We ran DFT-r2SCAN on Sc<sub>3</sub>Hf<sub>2</sub>N<sub>4</sub> in C2/m, #12 and found that its volume is 12.8 Å^3/atom.

When CoNiGe in Pnma, #62 is calculated with DFT-r2SCAN, the C<sub>11</sub> is 285 GPa, the C<sub>12</sub> is 114 GPa, the C<sub>13</sub> is 117 GPa, the C<sub>22</sub> is 302 GPa, the C<sub>23</sub> is 152 GPa and the C<sub>33</sub> is 288 GPa.

When NdNi2Sn2 in P4/nmm is calculated with DFT-r2SCAN, the Nd 5d PDOS at E<sub>F</sub> (states/eV/Nd atom) is 0.77, the Ni 3d PDOS at E<sub>F</sub> (states/eV/Ni atom) is 0.58, the Sn 5s PDOS at E<sub>F</sub> (states/eV/Sn atom) is 0.033 and the Sn 5p PDOS at E<sub>F</sub> (states/eV/Sn atom) is 0.34.

We ran DFT-r2SCAN on Na2MnGaS4 in I-4 and found that its electron density-of-states effective mass is 13 m0, its 300 K effective density of conduction-band states N<sub>C</sub> is 1.2e+21 cm⁻³, its energy distance to the next-lowest conduction band with the same spin orientation is 1.12 eV, its effective mass of holes is 2.0 m0, its hole DOS effective mass is 2.3 m0 and its effective density of states in the valence band at 300 K is 8.6e+19 cm⁻³.